DD-RSH-CAM predicts that Ca3MgSe4 [P4/mmm] has a computed DD-RSH-CAM band gap of 3.53 eV.